Computed values

With PBEsol, we obtain for In4Ga3Sb3As4 (R3m) a cell volume per atom of 28.4 Å³/atom.
With HISS, we obtain for NbSb (P2$_{1}$3) a cell volume per atom of 19.5 Å³/atom.
Calculations on Y$_{2}$ZrC$_{3}$ (I4/mmm) with PBEsol yield a cell volume per atom of 14.7 Å³/atom.
Calculations on HfPtPdZn (I-4m2) with HSE06 yield a cell volume per atom of 15.9 Å³/atom.
Calculations on In3AlAs4 (Pm) with revPBE0 yield a cell volume per atom of 27.3 Å³/atom.
Calculations on SrInAlTe$_{4}$ (P4/nbm) with PET-MAD-S 1.6 (machine-learned potential) yield a cell volume per atom of 35.5 Å³/atom.
With PBEsol+D3(BJ), we obtain for CaGaPO (P3m1) a cell volume per atom of 17.3 Å³/atom.
Calculations on Ca$_{3}$SnSe$_{4}$ (Pm$\bar{3}$m) with PBEsol yield a cell volume per atom of 25.7 Å³/atom.